BEEF-vdW predicts that a neutral chromium vacancy (V_{Cr}) (next to 8 Cr) in WCr3 (Fm-3m, no. 225) (32-atom supercell) (remark: doubtful) has an electronic density of states near the Fermi level (within about 0.4 eV) of 0.794 states/eV per atom.
DD-RSH-CAM gives Y2Sc4InN7 (R-3m, no. 166) a theoretical largest spacing between adjacent energy levels near the Fermi level of 1.453 eV and a theoretical HOMO-LUMO gap of 1.453 eV.
vdW-DF2 gives a neutral magnesium vacancy (V_{Mg}) (site 1 of 3) in Mg3CdZn3O7 (Cm, no. 8) (28-atom simulation cell, with respect to the elemental phases) (remark: doubtful: it includes the strain energy of another functional's geometry) a defect formation energy of 8.5 eV.
DFT-HSE06 gives Ga4Al3As4Sb3 (P1, no. 1) a theoretical largest spacing between adjacent energy levels near the Fermi level of 1.184 eV and a theoretical HOMO-LUMO gap of 1.184 eV.
DFT-PBEsol gives neutral antisite germanium on the silicon sublattice (Ge_{Si}) in SnGe2Si3N8 (R3m, no. 160) (28-atom simulation cell, with respect to the elemental phases) a defect formation energy of 2.6 eV.
DFT (LDA) gives a neutral fluorine interstitial (F_{i}) in Rb2OsF6 (P-3m1, no. 164) (27-atom simulation cell, with respect to the elemental phases) (remark: doubtful: it includes the strain energy of another functional's geometry) a defect formation energy of -2.5 eV.
DFT-HSE06 gives InAlBi2 (I-42d) a theoretical HOMO-LUMO gap of 0.108 eV.
evGW@r2SCAN predicts that neutral antisite selenium on the gallium sublattice (Se_{Ga}) in In3GaTeSe3 (Pmn2_1, no. 31) (32-atom supercell) has a theoretical largest spacing between adjacent energy levels near the Fermi level of 0.985 eV and a theoretical HOMO-LUMO gap of 0.985 eV.
DFT (LDA) predicts that LaAgCuGe2 (I-4m2) has a theoretical energy band gap of 0.0 eV.
DFT-r2SCAN gives VCo8 (I4/mmm, no. 139) (remark: doubtful) a lowest Γ-point phonon frequency excluding acoustic modes (imaginary reported as negative) of 179.3 1/cm.
DFT-r2SCAN gives BaAu3Bi3 (P63/m) an electronic density of states near the Fermi level (within about 0.4 eV) of 0.362 states/eV per atom.
PET-OMAD-S (machine-learned potential) gives Ti2PtCuAl2 (P-6m2, no. 187) a polycrystalline shear modulus in the Voigt-Reuss-Hill approximation of 52.88 GPa, a Young's modulus (Voigt–Reuss–Hill average) of 141.5 GPa, an elastic tensor component C11 of 255.6 GPa, an elastic tensor component C12 of 122.1 GPa, an elastic tensor component C13 of 98.33 GPa and an elastic tensor component C33 of 184.6 GPa.
DFT-PBEsol gives Co5Sb4 (I4/m, no. 87) a V/N of 17 Å³/atom.
DFT-HSE06 gives indium incorporated on the aluminum sublattice (In_{Al}) in Ga2AlN2As (Imm2, no. 44) (1 in every 5 substituted) (remark: doubtful: it includes the strain energy of another functional's geometry) a substitution energy of 1.8 eV.
DFT-PBEsol gives Nb3CoC4 (Pm-3m, no. 221) (remark: doubtful: the cell and its end members may not have kept one structure) a ΔE_mix vs. Fm-3m NbC and Fm-3m CoC of 114.5 meV/atom.
PET-OMat-S (machine-learned potential) predicts that SrPtSb2 (Cmcm, no. 63) has a V/N of 28 Å³/atom.
DFT-PBEsol predicts that a neutral calcium vacancy (V_{Ca}) in Ca2Au3Zn4Sn (P-4m2, no. 115) (30-atom supercell) has an electronic density of states near the Fermi level (within about 0.4 eV) of 0.397 states/eV per atom.
DFT-PBEsol gives arsenic incorporated on the magnesium sublattice (As_{Mg}) (4-fold site) in hexagonal magnesium boron nitride (1 in every 18 substituted) (remark: doubtful: the moment doesn't fit the electron count, so bands are partly filled on this k-mesh) a total spin magnetic moment of the cell of 0.875 μ_B and a maximum local spin moment of 0.101 μ_B.
DFT-r2SCAN gives Nb4Ru4C3N (I4mm, no. 107) a bulk elastic modulus of 294 GPa.
sX-LDA predicts that a nanosheet of Al2Si2P3Br3 (P31m, no. 157) (N = 3 layers) (remark: doubtful) has an ionization potential (IP) of 6.6 eV.
optB88-vdW predicts that the (110) surface of NbNi2Al (P4/mmm) (5.9 Å film) (remark: doubtful) has an electronic density of states near the Fermi level (within about 0.2 eV) of 0.651 states/eV per atom.
DFT-r2SCAN gives W2Ru4IrPt (Amm2) a bulk elastic modulus of 342 GPa.
MS0 gives hafnium incorporated on the lead sublattice (Hf_{Pb}) in lead dioxide (PbO2) (Pnma, no. 62) (1 in every 8 substituted) (remark: doubtful: it includes the strain energy of another functional's geometry) a substitution energy of -8.3 eV.
DFT-HSE06 gives Hf8Co4Sn3Sb (Cm, no. 8) (remark: doubtful: it includes the strain energy of another functional's geometry) a ΔEf of -0.3 eV per atom.
HSE12s predicts that InPS2Se2 (100) (C2, no. 5) (film thickness 8.8 Å) has a theoretical minimum direct energy gap of 2.578 eV.
DFT-r2SCAN predicts that NbRu2Al (110) (P4/mmm, no. 123) (film thickness 8.7 Å) has an electron work function of 4.6 eV.
DFT-PBEsol predicts that palladium incorporated on the iridium sublattice (Pd_{Ir}) (13-fold site) in Ir3Si (I4/mcm, no. 140) (1 in every 24 substituted) has an electronic density of states near the Fermi level (within about 0.4 eV) of 0.585 states/eV per atom.
DFT-HSE06 predicts that MgCuIn4 (I4/mcm, no. 140) has an electronic density of states near the Fermi level (within about 0.4 eV) of 0.250 states/eV per atom.
DFT-PBEsol predicts that NaTaN2 (I-42d, no. 122) has a theoretical energy band gap of 2.7 eV.
rev-vdW-DF2 gives Sc6HfZrO12 (Pm) an electronic density of states near the Fermi level (within about 0.4 eV) of 0.144 states/eV per atom.
DFT-PBEsol predicts that neutral antisite gallium on the tellurium sublattice (Ga_{Te}) (site 1 of 6) in In6GaTe6Se (Cm, no. 8) (42-atom supercell) has a mean outward relaxation of the nearest neighbours around the defect of -0.239 Å and a maximum displacement of a host atom from its unrelaxed position of 0.514 Å.
DFT (LDA) gives La3NiSi3 (010) (Imm2, no. 44) (film thickness 6.5 Å) (remark: doubtful: it includes the strain energy of another functional's geometry) a surface energy σ of 1.5 J m⁻².